DFT results

formula & space group & case & functional & remark & energy of formation [eV/atom] & experiment \\
\hline
Sr$_2$Sc$_2$O$_5$ & P4/mmm, #123 & - & GGA-PBEsol & - & -3.2 & - \\
SrAg$_2$Ga$_3$ & P6/mmm, #191 & - & HSE06 hybrid DFT & doubtful: it includes the strain energy of another functional's geometry & -0.3 & - \\
Ba2RuCdN & P4/mmm & - & GAM & - & 0.0 & - \\
MoCoNi$_2$Si$_5$ & Imm2, #44 & - & r2SCAN meta-GGA & - & -0.3 & - \\
LaSbS & P4/nmm, #129 & - & HSE06 hybrid DFT & doubtful: it includes the strain energy of another functional's geometry & -1.8 & - \\
Ca$_2$CdAuZn$_4$ & Pm, #6 & - & PET-MAD-S 1.6 (machine-learned potential) & - & -0.4 & - \\
La4SnAsTe2 & P2/m & - & HSE06 hybrid DFT & - & -1.7 & - \\
LuSeH & P-6m2, #187 & - & HSE06 hybrid DFT & - & -1.5 & - \\
Ge$_2$CdBi$_2$ & I4/mmm, #139 & - & DFT-LDA & - & 0.2 & - \\
ordered SrTe$_{0.5}$Se$_{0.5}$S & Pm, no. 6 & - & optB88-vdW & doubtful: it includes the strain energy of another functional's geometry & -1.6 & - \\
Ti$_5$In & Cmmm, #65 & - & GGA-PBEsol & - & -0.1 & - \\
Sc2PSb & P63/mmc & - & r2SCAN meta-GGA & - & -1.4 & - \\
Nb$_2$Ga & I4/mmm, #139 & - & RPA@r2SCAN & - & -0.3 & - \\
Cd$_7$S$_5$SeTe & R3m, #160 & - & GGA-PBEsol & - & -0.6 & - \\
ordered GaTe$_{0.5}$Se$_{0.5}$ & Ima2, #46 & - & GGA-PBEsol & - & -0.3 & - \\
δ-Ni$_2$Al$_3$ & - & - & r2SCAN meta-GGA & - & -0.6 & formation enthalpy = -67.5 kcal/mol, or -0.585 eV/atom (298 K) \\
LiRhNiGa & F-43m, #216 & - & GGA-PBEsol & - & -0.4 & - \\
PdAuIn$_2$ & P-3m1, #164 & - & MACE-MPA-0 (machine-learned potential) & - & -0.4 & - \\
AgCuIn$_4$ & C2/m, #12 & - & mBEEF & doubtful: it includes the strain energy of another functional's geometry & 0.0 & - \\
Ta$_4$NbMo & Amm2, #38 & - & MACE-MPA-0 (machine-learned potential) & - & -0.1 & - \\
CrCu$_2$ & I4/mmm, #139 & - & r2SCAN meta-GGA & not the ground state; doubtful & 0.3 & - \\
AuAlSiSe$_4$ & I-4, #82 & - & r2SCAN meta-GGA & - & -0.6 & - \\
Be$_2$CdTe$_3$ & I4/mmm, #139 & - & r2SCAN+SOC & doubtful: it includes the strain energy of another functional's geometry & 0.0 & - \\
Cu2InSn & Pmmn & started as P21/m & MS1 & doubtful: it includes the strain energy of another functional's geometry & 0.0 & - \\